{"compound": "YOI", "space_group": "P4/nmm, No. 129", "method": "r2SCAN meta-GGA", "ε∞ (r2SCAN)": 4.46}
{"compound": "Be2(CO3)F2", "space_group": "Pba2, No. 32", "method": "r2SCAN meta-GGA", "ε∞ (r2SCAN)": 2.10}
{"compound": "Rb3SbBrCl5", "space_group": "P1", "method": "r2SCAN meta-GGA", "ε∞ (r2SCAN)": 2.88}
{"compound": "GaAlGe2Te2", "space_group": "P21/m, No. 11", "method": "r2SCAN meta-GGA", "ε∞ (r2SCAN)": 9.24}